| crystal | functional | remark | through-sheet diffusion barrier from where the atom lands [eV] |
|---|---|---|---|
| lone In atom on a substrate-free pristine InSe single layer | r2SCAN+rVV10 | not checked against measurements; may not be converged | 1.59 |